Simulation summary

| Compound | System | Theory | Remark | log10(reaction probability per collision from the gas) at 300 °C, site blocking by the layer ignored |
|---|---|---|---|---|
| the reaction SiCl2* → SiCl* + Cl* on Si-terminated Mo3Si(110) precovered with 14.8 F per nm² | 1.35 nm² cell | harmonic transition-state theory on RPBE//rev-vdW-DF2 | the layer has a lower arrangement that the search missed; the barrier may be too high, as the path starts above the reactants' lowest state; the surface itself rearranges; counts from the reactant's rearranged layer; the top may be too high, as its layer is in a higher form than the reactant's; may include a further rebuilding of the surface; any barrier to entering the layer is left out; only an estimate, as no saddle converged | -17.7 |
| reaction Ni(CO)4* → Ni(CO)3* + CO* on Ni-terminated δ-Ni2Si(100) (axes b < a < c) precovered with 3.8 CO per nm² | 1.05 nm² cell | harmonic transition-state theory on RPBE//rev-vdW-DF2 | the layer rearranges into a higher form than its reference, and a lower one may exist; only an estimate, as no saddle converged; may be too fast, as any rise to the separated fragments isn't counted | -3.4 |